Simulation summary

compound & space group & system & method & remark & result \\
\hline
tetragonal Li$_2$MgZrO$_4$ & #119 & - & r2SCAN+D3(BJ)-ATM & - & V/N 9.8 Å3/atom \\
SnCSi & P3m1 & - & PBEsol & - & lattice parameter a 3.638 Å; unit cell dimension c 8.997 Å \\
Ta$_2$Nb$_2$TeSe$_7$ & - & isolated sheet & RPBE & - & DOS within ~0.4 eV of E$_F$ 0.537 states/eV per atom \\
In2Al3As4Sb & R3m & (11-20) surface, 4.3 Å film & PBE & - & electron affinity 3.64 eV \\
CsCl-type LaZn & #221 & (110) surface, 10.6 Å slab & PET-MAD-S 1.6 (machine-learned potential) & - & surface formation energy 0.82 J m⁻² \\
hexagonal TiSe & #194 & - & PBEsol & - & calculated electronic band gap 0.00 eV \\
trigonal MgZn$_2$O$_3$ & #156 & neutral Vac$_{O}$ defect (site 6 of 6), supercell size: 36 atoms & PBEsol & - & average outward movement of the atoms coordinating the defect site -0.218 Å; maximum host-atom displacement Δr$_{max}$ 0.310 Å \\
MoSi2-type Hf$_2$Cu & #139 & (110) surface, 6.6 Å slab & PBE & - & DOS within ~0.2 eV of E$_F$ 1.254 states/eV per atom \\
rhombohedral CsCrS$_2$ & #166 & (11$\bar{2}$0) surface, 7.3 Å slab & SCAN & doubtful: it includes the strain energy of another functional's geometry & surface formation energy 0.41 J m⁻² \\
monoclinic Mo$_2$S$_2$SeTe & #6 & - & SevenNet-0+D3(BJ) (machine-learned potential) & - & V/N 20.0 Å3/atom \\
tetragonal Al$_3$PAs$_2$ & #119 & (100) surface, 5.9 Å slab & PBEsol & - & surface formation energy 0.92 J m⁻² \\
monoclinic ordered Zr$_{0.5}$Ti$_{0.5}$Si$_2$ & #11 & (010) surface, 7.3 Å slab & r2SCAN+rVV10 & doubtful: it includes the strain energy of another functional's geometry & surface formation energy 1.83 J m⁻² \\